Computed values

| Formula | Functional | Remark | hcp-site energy referenced to the fcc site [eV] |
|---|---|---|---|
| lone Ru adatom on Ru(0001) capped with one pseudomorphic Ni monolayer | PBEsol | the added element's arrangement is assumed | -0.572 |